PBEsol predicts that Si: silicon with 1 Ga, 1 N and 2 H added, and 1 Si removed, structure bfc1d1 has a total energy change from the initial state of -3.12 eV.

r²SCAN gives HfO2: polar orthorhombic HfO2 with 5 H added, in charge state +1, structure 42162a a total energy change from the initial state of 0.03 eV.